## SnMnNa2Se4 (I-4, no. 82), neutral missing sodium atom (site 2 of 2), 32 atoms per supercell
DFT (LDA) results
calculated widest gap near the Fermi level: 0.827 eV
calculated gap between filled and empty levels: 0.000 eV